Computed values

crystal & system & theory & remark & optical transition level for charge +1 → 0 above E$_V$ of 4H-SiC [eV] & reorganization energy in the final charge state, q = +1 → 0 [eV] & optical transition level for charge 0 → +1 above E$_V$ of 4H-SiC [eV] & reorganization energy in the final charge state, q = 0 → +1 [eV] & offset ΔQ of the potential energy minima in the configuration coordinate diagram, +1/0 [amu^½ Å] \\
\hline
Si dangling bond (three C back bonds) near the interface of SiO$_2$ with the polar faces of 4H-SiC & 0.8 Å from the SiO$_2$/4H-SiC(0001) Si-face interface (interface 1), on the 4H-SiC side & hybrid DFT (HSE06) & one site in one model; this method failed its lab check & 2.40 & 0.68 & 0.85 & 0.87 & 2.0 \\